Computed values

Crystal  System  Theory  Remark  Energy change on reactive adsorption of the gas-phase molecule (negative if exothermic) [eV]
bare m-HfO2(001) with adsorbed BF3  coverage 0.95 per nm², reacted: split into BF2 (on Hf and O) and F (on Hf), 1 B-F bond opened  r²SCAN+rVV10  not checked against measurements; the surface is metastable, as it has a lower form; other products may be lower  -4.38